According to GGA-PBEsol, ordered InP0.5Sb0.5 (space group R-3m) ((0001) biaxial strain, ε = +2%) has a perpendicular strain ε_⊥ along the (0001) normal of -2.105 %. According to PBE+D3(BJ), W3SnSSe7 (space group P3m1) ((0001) biaxial strain, ε = -2.4%) has a perpendicular strain ε_⊥ along the (0001) normal of 3.249 %. At the PBE+D3(BJ) level, SnPtS3Se (space group P3m1) ((0001) biaxial strain, ε = -1.6%) shows a perpendicular strain ε_⊥ along the (0001) normal of 1.727 %. At the GGA-PBE level, lithium tantalum niobium sulfide (Li2TaNbS6) (space group R3) ((0001) biaxial strain, ε = +1%) shows a perpendicular strain ε_⊥ along the (0001) normal of -0.695 %. According to GGA-PBEsol, niobium molybdenum nitride (NbMoN2) (space group P-6m2) ((0001) biaxial strain, ε = +2%) has a perpendicular strain ε_⊥ along the (0001) normal of -1.267 %. At the GGA-PBE level, Ta3V8W intermetallic (space group R3m) ((0001) biaxial strain, ε = -2.4%) shows a perpendicular strain ε_⊥ along the (0001) normal of 2.588 %. At the GGA-PBEsol level, Li3Al2 intermetallic (space group R-3m) ((0001) biaxial strain, ε = +2%) shows a perpendicular strain ε_⊥ along the (0001) normal of -0.112 %. According to GGA-PBE, tellurium-I ((0001) biaxial strain, ε = +1%) has a perpendicular strain ε_⊥ along the (0001) normal of -0.620 %. At the r²SCAN level, HfTi4C2N3 (space group R3m) ((0001) biaxial strain, ε = -0.5%) shows a perpendicular strain ε_⊥ along the (0001) normal of 0.259 %. According to GGA-PBEsol, zinc selenide (space group R3m) ((0001) biaxial strain, ε = +1%) has a perpendicular strain ε_⊥ along the (0001) normal of -0.634 %. At the r²SCAN level, NiAs-type PtSb ((0001) biaxial strain, ε = +1%) shows a perpendicular strain ε_⊥ along the (0001) normal of -0.843 %. According to GGA-PBEsol, Ti5C2N3 (space group R-3m) (-1% biaxial strain in the (0001) plane) has a perpendicular strain ε_⊥ along the (0001) normal of 0.588 %. At the GGA-PBE level, BaCd2CSe (space group P3m1) ((0001) biaxial strain, ε = -1%) shows a perpendicular strain ε_⊥ along the (0001) normal of 0.704 %. At the r²SCAN+D3(BJ) level, ordered W0.5Mo0.5Se2 (space group P-6m2) ((0001) biaxial strain, ε = +1%) shows a perpendicular strain ε_⊥ along the (0001) normal of -0.459 %. At the rev-vdW-DF2 level, CdGeSb2Te5 (space group P3m1) ((0001) biaxial strain, ε = -2.25%) shows a perpendicular strain ε_⊥ along the (0001) normal of 2.414 %. According to GGA-PBEsol, 8H-zinc sulfide (space group P63mc) ((0001) biaxial strain, ε = -3%) has a perpendicular strain ε_⊥ along the (0001) normal of 2.002 %. According to rev-vdW-DF2, Ge2InSbTe5 (space group P-3m1) ((0001) biaxial strain, ε = +0.8%) has a perpendicular strain ε_⊥ along the (0001) normal of -0.861 %. According to GGA-PBE, Si7C4Ge3 (space group R3m) (-0.75% biaxial strain in the (0001) plane) has a perpendicular strain ε_⊥ along the (0001) normal of 0.392 %. At the GGA-PBEsol level, indium gallium aluminum oxide (InGaAl2O6) (space group R3) ((0001) biaxial strain, ε = -1.2%) shows a perpendicular strain ε_⊥ along the (0001) normal of 0.854 %. According to GGA-PBE, ordered In1.5Ga0.5O3 (space group R3) ((0001) biaxial strain, ε = +3%) has a perpendicular strain ε_⊥ along the (0001) normal of -2.596 %. At the GGA-PBEsol level, ordered Sc0.8In0.2N (space group R-3m) ((0001) biaxial strain, ε = -0.75%) shows a perpendicular strain ε_⊥ along the (0001) normal of 0.375 %. At the r²SCAN level, SnSi5Ge6 (space group P3m1) ((0001) biaxial strain, ε = -1.5%) shows a perpendicular strain ε_⊥ along the (0001) normal of 0.564 %. According to GGA-PBE, platinum nickel silicide (PtNi3Si4) (space group R3) ((0001) biaxial strain, ε = -3%) has a perpendicular strain ε_⊥ along the (0001) normal of 4.000 %. At the GGA-PBEsol level, ScInN2 (space group P3m1) (-1.5% biaxial strain in the (0001) plane) shows a perpendicular strain ε_⊥ along the (0001) normal of 1.883 %.